{"formula": "AlAgCu2", "sg": "P-3m1", "xc": "LDA", "cell volume per atom [Å³ per atom]": 13.2}
{"formula": "RuCo3Si8", "sg": "#65", "xc": "MACE-MPA-0 (machine-learned potential)", "cell volume per atom [Å³ per atom]": 13.5}